- AlTaHf2C4 in Pmmm, orthorhombic: PET-OMAD-S (machine-learned potential) volume per atom 11.4 Å³ per atom
- ReNCl4 in I4, tetragonal, pressurized to 4 GPa: DFT (LDA) lowest zone-centre optic mode frequency (negative when imaginary) 144.4 cm⁻¹
- AlSiCN in P3m1, trigonal, pressurized to 4 GPa: DFT (r2SCAN) unit-cell parameter a 3.072 Å, cell length c 4.987 Å, density ρ 3.304 g/cc, mean distance to the closest neighbouring atom 1.836 Å, minimum first-shell distance around Si 1.800 Å, longest Si bond length in the first coordination shell 1.859 Å
- BaAuIn in P-6m2, on the lattice of BaPdIn: DFT (LDA) electronic density of states near the Fermi level (within about 0.2 eV) 0.585 states/eV per atom, mean Fermi speed 5.834 10⁵ m/s
- InCu3O2 in R-3m, at 15 GPa: DFT-PBEsol calculated band-gap energy 0.00 eV
- kesterite CdCu2GeS4: SOGGA m_h* (harmonic average over directions) 0.231 m_0
- HgNaSbO4 in I-4, tetragonal: MACE-MPA-0 (machine-learned potential) (remark: doubtful: it relaxed to a cell whose proportions differ from the given one's by over 8%) volume per atom 19.5 Å³ per atom
- ordered Zr0.5Hf0.5Ir3 in P4/mmm, tetragonal: DFT (LDA) electronic density of states near the Fermi level (within about 0.2 eV) 0.738 states/eV per atom
- Sn2CAs4 in Aea2: DFT (r2SCAN) enthalpy of formation 0.42 eV atom⁻¹
- Mo2C in P-3m1, trigonal: SevenNet-l3i5 (machine-learned potential) (remark: without LO-TO splitting) highest phonon wavenumber at q = 0 (without LO–TO splitting) 562 cm⁻¹
- Co3CuN in Pm-3m: DFT (LDA) enthalpy of formation -0.12 eV atom⁻¹
- GaBa3N3 in P6_3/m, hexagonal: PET-OMat-S+D3(BJ) (machine-learned potential) orientation-averaged phonon thermal conductivity at 300 K 2.501 W/(m K), κ_L perpendicular to c at 300 K 1.978 W/(m K), lattice thermal conductivity in the c direction at 300 K 3.546 W/(m K), average lattice thermal conductivity of the isotopically pure crystal at 300 K 2.506 W/(m K)
- Hf3ScTi4Sb4 in I4mm: DFT (r2SCAN) enthalpy of formation -0.65 eV atom⁻¹
- Ni2HfSi2 in I4/mmm, tetragonal: HSEsol lowest zone-centre optic mode frequency (negative when imaginary) 146.6 cm⁻¹
- CsMg4PAs2 in P4/mmm, -2% biaxial strain in the (100) plane: vdW-DF3-opt1 volume per atom 24.7 Å³ per atom
- RbCsHCl in R3m, rhombohedral, ε_biax = +0.8% in the (0001) plane: evGW0@r2SCAN calculated minimum direct band gap 6.434 eV